Calculated properties

Crystal	Space group	Functional	Result
monoclinic MnIn₂I₈	C2/c	r²SCAN+U+rVV10	bulk modulus 12 GPa
orthorhombic Mn₅Co₆Al	Cmmm	PBEsol+DMFT at 600 K with a fixed double counting	magnetic ions' share of the states at the poorer edge of the gap by DMFT, taken as 0 if there is no gap or a wide band sets it 0.00 %; mean lasting moment of the Mn atoms by DMFT 3.20 μB
alpha-aluminum(III) oxide	R3̄c	derived from r²SCAN and from diffusion Monte Carlo on cohesion (with LDA's fixed nodes)	cohesive energy per volume by diffusion Monte Carlo 0.760 eV/Å³
cubic Ni₂AlO₄	Fd3̄m	r²SCAN	energy of formation -1.86 eV/atom